A Zn substitutional on Si (ZnSi) in β-silicon nitride was studied in DD-RSH-CAM (remark: this charge state isn't settled), where its nearest-neighbour distance dNN of Zn (neighbour: N), charge -1 equals 1.91 angstrom, its distance of the Zn atom from the lattice site, charge -1 equals 0.11 angstrom, its nearest-neighbour distance dNN of Zn (neighbour: N), charge -2 equals 1.94 angstrom, its distance of the Zn atom from the lattice site, charge -2 equals 0.06 angstrom, its nearest-neighbour distance dNN of Zn (neighbour: N), charge -4 equals 1.93 angstrom and its distance of the Zn atom from the lattice site, charge -4 equals 0.06 angstrom.

the gas-phase reaction cyclo[C(CH3)CH2CH2CH2CH2CH] → cyclo[C(CH3)CHCH2CH2CH2CH] + H was studied in optB88-vdW//PBE0-D3(BJ) (remark: not checked against measurements), where its molar enthalpy of reaction at 298 K equals 342.5 kJ mol⁻¹.